[r²SCAN+rVV10] a-InGaZnO4 (6.9 OH/nm²), band of the O-H stretch of hydrogen-bonded OH bonded to Ga and In (one mode per cell) at the reacting site before the step O-H* + AlMe3 → O-AlMe2* + CH4, in-plane cell area of 1.2 nm² (remark: not checked against measurements; one small patch, and a learned potential made the glass): infrared intensity per cell for polarization perpendicular to the surface = 9.3 km/mol